Within HSE06, N on O's site next to Ta on Hf's site in HfZrO4 [Pc] (an ordered alloy, in its lowest form at each charge) (remark: the supercell may bias an open shell's anisotropy; not checked against measurements) is found to have a slope of the formation energy with tensile biaxial strain in the (001) plane (charge -1, Fermi level at the valence band top) of 1 meV/% and a slope of the formation energy with tensile strain under uniaxial stress along [100] (charge -1, Fermi level at the valence band top) of 34 meV/%.

Within DD-r²SCAN, the (O$_{\mathrm{i}}$–Hf$_{\mathrm{Ga}}$) defect complex in β-gallium oxide [C2/m] (most favourable atomic arrangement for each defect charge) (remark: the pair may not be bound; the supercell may bias an open shell's anisotropy; not checked against measurements) is found to have a slope of the formation energy with tensile biaxial strain in the (001) plane (charge +2, Fermi level at the valence band top) of -257 meV/% and a slope of the formation energy with tensile strain under uniaxial stress along [100] (charge +2, Fermi level at the valence band top) of -27 meV/%.